r2SCAN predicts that Be2 Cd1 Se4 Zn1 in P3m1, no. 156 has an atomic volume of 21.3 Å^3/atom.
PET-OMAD-S (machine-learned potential) predicts that B1 Ga3 N2 P2 in P-4m2, no. 115 has an atomic volume of 13.3 Å^3/atom.
HISS gives quaternary Heusler CrFeCoGe in F-43m, no. 216 a theoretical E_gap of 0.00 eV.
r2SCAN predicts that Ge2BiAsSe5 in Cm has a formation energy from the elements of -0.17 eV/atom.
EAM (force field) gives Cu1 Pd3 in Pmm2, no. 25 a G_VRH of 47.06 GPa, a modulus of elasticity (Hill average) of 129.6 GPa, an isotropic Poisson ratio (VRH) of 0.377, a polycrystalline longitudinal elastic wave velocity vl of 4.623 km s⁻¹, a transverse wave speed cT in a polycrystalline solid of 2.053 km s⁻¹ and a θD from elastic constants of 284.6 K.
PBEsol predicts that Cr1 Fe4 Pd1 in F-43m, no. 216 (remark: doubtful) has a K0 of 184 GPa.
HSE06 gives Ge1 Mo2 O8 Sn1 in Imm2, no. 44 (remark: not the ground state) a largest local spin magnetic moment μ_spin of 1.306 Bohr magnetons and an energy relative to the composition-weighted average of SnMoO4 and GeMoO4 in their I41md forms of 7.883 meV atom⁻¹.
r2SCAN predicts that zinc blende beryllium selenide has an atomic volume of 17.2 Å^3/atom.
AM05 gives NaAuTe in F-43m (remark: without LO-TO splitting) an ω_max(Γ) of 202 cm⁻¹.
ωB97X predicts that BaCa2Bi2 in P-3m1 has a theoretical smallest valence-to-conduction band gap at the same k-point of 5.334 eV.
HSE06 predicts that Pt1 Ta1 in Pmma, no. 51 (+1% uniaxial strain along [001]) has a density of states N(E) averaged over approximately EF ± 0.2 eV of 0.628 states/eV per atom, an average Fermi velocity of 4.702 10⁵ m/s, an energy difference ΔE with respect to the unstrained lattice of 1.828 meV atom⁻¹ and an applied uniaxial stress (σ > 0 for tension) of 3.623 GPa.
HSE06 predicts that AgSbF6 in R-3 has an electron band mass of 0.62 m_e.